GaAl3P2As2 (Pm) | r²SCAN (remark: doubtful: it includes the strain energy of another functional's geometry) | excess enthalpy over a mechanical mixture of Pmn21 Al2PAs and Pmn21 Ga2PAs -2.482 meV atom⁻¹